Calculated properties

We ran r²SCAN ΔSCF on r²SCAN+rVV10 geometries on a C atom (bonded to 3 H and C; 2.1 Å above the adsorbate-free surface's top heavy atom) of intact adsorbed acetylacetone (enol) on Ru(0001) with a quarter monolayer of atomic oxygen adsorbed at hcp hollows in a (2×2) arrangement (coverage 0.99 per nm²) (remark: its lab check passed, but had no case like this) and found that its Fermi-referenced C 1s XPS binding energy calibrated to a single measured peak is 284.67 eV.